First-principles data

individual W atom on the (110) surface of Cu
functional: transition-state theory on r2SCAN+rVV10
remark: this method missed its lab check on barriers; the adatom is metastable, as it's lower once it enters or rearranges the surface; functionals disagree on its spin; the prefactor is assumed, and may be tenfold off; only a scale, as the barrier is under 3 kT
per-path rate constant for adatom exchange with a surface atom at 250 °C: 3.3e+11 s⁻¹
per-path rate constant for adatom exchange with a surface atom at 400 °C: 5.5e+11 s⁻¹